First-principles data

Within HSE06, Ag replacing Si (Ag_Si) in quartz (silica) (P3221, trigonal) (spin state with total moment 1 μB for defect charge 0 and 0 μB for defect charge -1) (remark: a lower electronic state was found; such energies were too low in their lab check) is found to have a vertical emission energy for radiative capture of an electron by the defect in charge state 0 of 4.52 eV, a vertical photoionization energy for electron emission from charge state -1 of 6.68 eV, a vertical emission energy for radiative capture of a hole by the defect in charge state -1 of 1.14 eV and a vertical hole photoionization energy of the defect in charge state 0 of 3.30 eV. Within RPBE//r2SCAN+rVV10, the removal of one surface atom as NH3(g) on GaN(0001) (0.75 ML OH and 0.25 ML H2O filling the Ga top sites) + 7.6 HCl adsorbed per nm² (surface unit cell of 1.05 nm²) (remark: not checked against measurements; a rebuilt layer, which a real surface needn't reach; an upper bound; the polar slab has an unscreened field; the starting surface has a lower form) is found to have an energy required for removal at the least strongly held site found, any ligands being taken from the surface of 1.37 eV. The F–C complex (F_S–C_S) in 2H-molybdenum disulfide (P63/mmc, hexagonal) (2H polytype, at the measured lattice, charge 0, C3v symmetry, local vibrational mode: the highest of 2) was studied in HSE06, where its wave number within the harmonic approximation equals 647 cm⁻¹. The P–P complex (P_In–P_In) in zinc blende indium phosphide (F-43m, cubic) (charge 0, C1 symmetry, local vibrational mode: the highest of 15 found about its light atoms) was studied in RPBE at r2SCAN's lattice (remark: further local modes may be missing), where its harmonic vibrational frequency (64-site supercell, single k-point) equals 426 cm⁻¹. Within G0W0@ωB97X-D3(BJ)//ωB97X-D3(BJ), gaseous GaF2 (name: gallium difluoride) (remark: not checked against measurements) is found to have a BE of occupied level 1 (levels counted from the highest, degeneracies grouped) of 10.4 eV, a BE of occupied level 2 (levels counted from the highest, degeneracies grouped) of 14.4 eV, a BE of occupied level 3 (levels counted from the highest, degeneracies grouped) of 14.8 eV, a BE of occupied level 4 (levels counted from the highest, degeneracies grouped) of 15.0 eV, a BE of occupied level 5 (levels counted from the highest, degeneracies grouped) of 15.7 eV and a BE of occupied level 6 (levels counted from the highest, degeneracies grouped) of 16.6 eV. Within r²SCAN, La replacing Ru (La_Ru) in TiRu (Pm-3m, cubic) (rich limits from the elemental reference phases or the onset of spontaneous vacancy formation, neglecting secondary compound phases) (remark: not checked against measurements; may not be converged with the cell's size) is found to have a solution energy of La under Ru-rich conditions, relative to bulk La of 6.06 eV and a solution energy of La under Ti-rich conditions, relative to bulk La of 4.36 eV. Al on Zr's site next to Ta on Zr's site in monoclinic ZrO2 (P21/c) (charge +1, spin 1/2, about C1 symmetry, nucleus: Zr with 7 O at 2.04 to 2.31 Å, 2.31 Å from the atom with the most spin) was studied in HSE06 (remark: a lower, rearranged state exists), where its CQ(⁹¹Zr) equals -37.2 MHz, its ηQ equals 0.04, its N↑ − N↓ in the atom's Voronoi cell equals -0.012 electrons, its l = 0 projected spin population in the atom's PAW sphere equals -0.002 electrons, its net p-electron spin within the atom's projector augmented-wave sphere equals -0.001 electrons and its d-orbital spin population in the atom's PAW sphere equals -0.008 electrons. Within r2SCAN on HSE06 geometries, Mg on Ga's site next to Sn on Ga's site in beta-Ga2O3 (C2/m) (charge +1, spin 1/2, on the Ga site with 6 O at a mean 2.00 Å and the Ga site with 6 O at a mean 2.00 Å, about C1 symmetry, nucleus: Sn with 6 O at 1.99 to 2.11 Å, part of the defect, 4.82 Å from the atom with the most spin) is found to have a N↑ − N↓ in the atom's Voronoi cell of 0.000 electrons.